SnGa4PdPa (P4/mmm) by r²SCAN => cell volume per atom 19.5 Å3/atom